{"compound": "Cs2HgZn2Se4", "space_group": "C2/m, no. 12", "method": "r²SCAN+rVV10", "energy above hull [meV/atom]": 51, "cohesive energy [eV/atom]": 2.77, "density [g/cm³]": 5.80, "formation energy with spin-orbit coupling [eV/atom]": -0.938}
{"compound": "Th3Pt4", "space_group": "R-3, no. 148", "method": "DFT (r2SCAN)", "electrons per atom (filled shells, Th 6d)": 2.7, "band centre from the Fermi level (filled shells, Th 6d) [eV]": -3.18, "electrons per atom (filled shells, Th 5f)": 0.6, "band centre from the Fermi level (filled shells, Th 5f) [eV]": -2.65, "electrons per atom (filled shells, Pt 5d)": 8.8, "band centre from the Fermi level (filled shells, Pt 5d) [eV]": -3.75}
{"compound": "Cs6Br3ClF2", "space_group": "C2/m, no. 12", "method": "r²SCAN+rVV10 shifted to the HSE06 gap", "onset of direct absorption at 1 per μm [eV]": 5.67, "calculated onset above band gap [eV]": 0.07, "onset of direct absorption at 10 per μm [eV]": 6.30, "direct absorption at 589 nm [per μm]": 0.00, "efficiency of an ideal solar cell 0.5 μm thick by direct absorption [%]": 0.0}
{"compound": "ZrNbSb", "space_group": "Pnma, no. 62", "method": "DFT (r2SCAN)", "resistivity times mean free path along worst axis [×10⁻¹⁶ Ω m²]": 29.2}